DFT-r2SCAN run on In2SnS4 (Cmcm) (remark: has imaginary modes; without LO-TO splitting) finished: highest-frequency Γ mode without LO–TO splitting = 308 cm⁻¹
DFT-r2SCAN run on EuBi2O4I (P4/mmm) (remark: without LO-TO splitting) finished: highest-frequency Γ mode without LO–TO splitting = 512 cm⁻¹
DFT-r2SCAN run on CuUO4 (P21/c) (remark: without LO-TO splitting) finished: highest-frequency Γ mode without LO–TO splitting = 744 cm⁻¹
DFT-r2SCAN run on Eu2HoTaO6 (P21/c) (remark: without LO-TO splitting) finished: highest-frequency Γ mode without LO–TO splitting = 760 cm⁻¹
DFT-r2SCAN run on Y2GeO5 (yttrium oxyorthogermanate) (C2/c) (remark: without LO-TO splitting) finished: highest-frequency Γ mode without LO–TO splitting = 821 cm⁻¹
DFT-r2SCAN run on Ca3SiO5 (P63mc) (remark: without LO-TO splitting) finished: highest-frequency Γ mode without LO–TO splitting = 921 cm⁻¹
DFT-r2SCAN run on YNi2Ge2 (I4/mmm) (remark: without LO-TO splitting) finished: highest-frequency Γ mode without LO–TO splitting = 260 cm⁻¹
DFT-r2SCAN run on NaYMgWO6 (P21) (remark: without LO-TO splitting) finished: highest-frequency Γ mode without LO–TO splitting = 864 cm⁻¹
r²SCAN+rVV10 run on SnICl (Pnma) (remark: without LO-TO splitting) finished: highest-frequency Γ mode without LO–TO splitting = 223 cm⁻¹
DFT-r2SCAN run on V3S4 (P63/m) (remark: without LO-TO splitting) finished: highest-frequency Γ mode without LO–TO splitting = 382 cm⁻¹
DFT-r2SCAN run on ErPt2Si2 (P4/nmm) (remark: without LO-TO splitting) finished: highest-frequency Γ mode without LO–TO splitting = 407 cm⁻¹
r²SCAN+rVV10 run on CsDyZnSe3 (Cmcm) (remark: without LO-TO splitting) finished: highest-frequency Γ mode without LO–TO splitting = 235 cm⁻¹
DFT-r2SCAN run on LaB2O4F (Pbca) (remark: without LO-TO splitting) finished: highest-frequency Γ mode without LO–TO splitting = 1583 cm⁻¹
DFT-r2SCAN run on YPdGa2 (Cmcm) (remark: without LO-TO splitting) finished: highest-frequency Γ mode without LO–TO splitting = 224 cm⁻¹
DFT-r2SCAN run on La3PtO7 (Cmcm) (remark: without LO-TO splitting) finished: highest-frequency Γ mode without LO–TO splitting = 598 cm⁻¹
r²SCAN+rVV10 run on BiSb3Te6 (Cm) (remark: without LO-TO splitting) finished: highest-frequency Γ mode without LO–TO splitting = 167 cm⁻¹